strontium zinc oxide (space group No. 62), under 4 GPa pressure; GGA-PBEsol (remark: without LO-TO splitting); top zone-centre optical mode 643 cm-1
Hg5Se2Te3 (space group No. 119); PET-OMAD-S (machine-learned potential) (remark: without LO-TO splitting); top zone-centre optical mode 153 cm-1
Al4N3P (space group No. 6); HISS (remark: without LO-TO splitting); top zone-centre optical mode 755 cm-1
MnRu2Bi (space group No. 225); HSE (remark: without LO-TO splitting); top zone-centre optical mode 221 cm-1
Ba2Sb (space group No. 225); HSEsol (remark: without LO-TO splitting); top zone-centre optical mode 111 cm-1
Ag2CdVTe4 (space group No. 121), -1.5% strain along the [001] axis, no transverse cell relaxation; SevenNet-0 (machine-learned potential) (remark: without LO-TO splitting); top zone-centre optical mode 202 cm-1
NaCaLuH6 (space group No. 174), under 10 GPa pressure; GGA-PBEsol (remark: without LO-TO splitting); top zone-centre optical mode 1376 cm-1
germanium ditelluride (space group No. 60), under +4.5% shear between [100] and [001]; r²SCAN (remark: without LO-TO splitting); top zone-centre optical mode 163 cm-1
Ti3Cu (space group No. 223); EAM (force field) (remark: without LO-TO splitting); top zone-centre optical mode 439 cm-1
SrBaNI (space group No. 164); r²SCAN (remark: without LO-TO splitting); top zone-centre optical mode 405 cm-1
Nb3B2 (space group No. 127); GGA-PBEsol (remark: without LO-TO splitting); top zone-centre optical mode 657 cm-1
Mg2NiAu (space group No. 225); PET-OMAD-S (machine-learned potential) (remark: without LO-TO splitting); top zone-centre optical mode 295 cm-1
Sc2PBi (space group P63/mmc), at 1.5 GPa; MACE-MPA-0 (machine-learned potential) (remark: without LO-TO splitting); top zone-centre optical mode 330 cm-1
BaSrPtBr (space group No. 11); GGA-PBEsol (remark: without LO-TO splitting); top zone-centre optical mode 135 cm-1
CaTc2O8 (space group No. 164); PET-OMat-S+D3(BJ) (machine-learned potential) (remark: without LO-TO splitting); top zone-centre optical mode 945 cm-1
Na2LiGaI4 (space group I4/mmm); HSE (remark: without LO-TO splitting); top zone-centre optical mode 195 cm-1
MgHfGa2 (space group P4/mmm); MACE-MPA-0 (machine-learned potential) (remark: without LO-TO splitting); top zone-centre optical mode 260 cm-1
SnPbInI7 (space group No. 8); r²SCAN (remark: without LO-TO splitting); top zone-centre optical mode 171 cm-1
CsSnCl2Br (space group No. 8); SOGGA (remark: without LO-TO splitting); top zone-centre optical mode 90 cm-1
Au2ZnGa2 (space group No. 164); GGA-PBEsol (remark: without LO-TO splitting); top zone-centre optical mode 204 cm-1
MnRh2Al3 (space group No. 123); GGA-PBEsol (remark: without LO-TO splitting); top zone-centre optical mode 408 cm-1
CdGe4Te5 (space group I4/mmm); GGA-PBEsol (remark: without LO-TO splitting); top zone-centre optical mode 138 cm-1
SrCaO4 (space group C2); r²SCAN (remark: without LO-TO splitting); top zone-centre optical mode 886 cm-1
La4CuIn3 (space group Pmm2), -1% uniaxial strain along [010]; GGA-PBEsol (remark: without LO-TO splitting); top zone-centre optical mode 168 cm-1